DFT results

- isolated slab with 12 metal-atom layers built from bulk ferroelectric Pca21 ZrO<sub>2</sub> in the (011) orientation, polar axis [001], positive face: F⁻ added, negative face: O → F, 1 each per 38 Å²: r²SCAN+rVV10 (remark: not checked against measurements) surface energy (mean of both faces, relative to the crystal and free HF and H2O at 0 K) 1.1 J/m2, energy relative to the bulk monoclinic (P21/c) phase and free HF and H2O at 0 K 256.2 meV per cation, energy of the crystal that it was cut from relative to the bulk monoclinic (P21/c) phase 34.8 meV per cation, vacuum level at the polarization's positive face minus that at its negative face 2.08 eV
- vacuum-separated Hf<sub>0.5</sub>Zr<sub>0.5</sub>O<sub>2</sub> (001) slab containing 5 cation planes and constructed from the nonpolar orthorhombic structure (space group Pbcn), orientation given in the axes of a 5.0 × 5.7 × 5.2 Å cell, Hf planes alternating with Zr planes, both faces clean: one-shot HSE06 on r²SCAN+rVV10 orbitals and geometries (remark: not checked against measurements) surface energy (mean of both faces) 1.6 J/m2, energy relative to the bulk monoclinic (P21/c) phase 643.7 meV per cation, energy of the crystal that it was cut from relative to the bulk monoclinic (P21/c) phase 82.6 meV per cation